Simulation summary

| crystal | case | functional | remark | IIR per cell (E ⊥ surface) [km/mol] |
|---|---|---|---|---|
| β-Si3N4(10-10) with 4.5 NH2 and 4.5 NH per nm² | band of the rock of NH2 bonded to Si (2 modes per cell) at the reacting site before the step N-H* + SiMe3(NMe2) → N-SiMe3* + HNMe2, 1.3 nm² cell | HSE06-D3(BJ) | not checked against measurements | 0.2 |